Simulation summary

With DFT-r2SCAN, we obtain for hexagonal Zr₆WGa₂ [P6̄2m] a plasma frequency ωp of 2.85 eV, a root-mean-square Fermi velocity of 3.33 ×10⁵ m/s, a resistivity–mean free path product (ρλ) of 20.6 ×10⁻¹⁶ Ω m², a lowest Drude plasma frequency of 2.34 eV, a largest principal plasma frequency of 3.67 eV and a ρ0λ along the best axis of 12.3 ×10⁻¹⁶ Ω m².